The (1 1 0) surface plane of cubic CrRu2Si (space group Fm-3m, No. 225) (4.1 Å film) was studied in PBEsol (remark: not the ground state), where its net magnetic moment μ equals 0.41 μB per atom.

Within PBE0@PBE, a nanosheet of monoclinic In3Se2S (space group Cm, No. 8) (1 layer) is found to have an E_vac − E_CBM of 3.84 eV.

A Bi-on-Se substitution (next to 1 Pt and 2 Sn) in monoclinic SnPtS2Se2 (space group Pm, No. 6) (1 in 8) was studied in r²SCAN+D3(BJ), where its unit-cell parameter a equals 5.695 angstrom, its b-axis lattice constant equals 3.673 angstrom, its unit-cell edge length c equals 6.459 angstrom, its average distance from the dopant site to its 3 nearest neighbors equals 2.912 angstrom and its relative variation of the volume per atom equals 1.352 %.

The (110) surface of NaBi (space group P4/mmm) (14.4 Å film) was studied in PBE, where its workfunction equals 3.12 eV.

A (11-20) film of GaAlSbBi (about 9 Å thick (on the ordered crystal's own axes)) was studied in PBE, where its E_vac − E_CBM equals 3.84 eV.

The (0 0 1) surface plane of monoclinic W2MoSi4Ge2 (space group C2, No. 5) (13.4 Å film) was studied in HSEsol, where its calculated E_gap equals 0.00 eV.

orthorhombic Al8Sb3As3Bi2 (space group Fmm2, No. 42) was studied in PBE, where its hole effective mass (harmonic mean over directions) equals 0.118 m0 and its mixing energy relative to Al4Sb3Bi and Al4As3Bi in the P-4m2 structure equals 16.27 meV/atom.

Within PW91, a neutral monovacancy in diamond cubic silicon (space group Fd-3m, No. 227) (32-atom cell) (remark: doubtful: the moment doesn't fit the electron count, so bands are partly filled on this k-mesh) is found to have a total magnetic moment per cell of 0.667 μB and a largest single-site spin moment (m_max) of 0.099 μB.